formula; symmetry; case; theory; remark; distance from Rh to N (the nearest N) [Å]; stretching force constant between Rh and N (the nearest N) [eV/Å²]; distance from Rh to N (the 2nd to 3rd nearest N) [Å]; stretching force constant between Rh and N (the 2nd to 3rd nearest N) [eV/Å²]; distance from Rh to N (the 4th nearest N) [Å]; stretching force constant between Rh and N (the 4th nearest N) [eV/Å²]
beta-Si3N4; P63/m; Rh on Si's site, charge +1; DFT-HSE06; its small supercell probably lowers the symmetry; 1.80; 25.8; 1.90; 16.2; 1.93; 13.0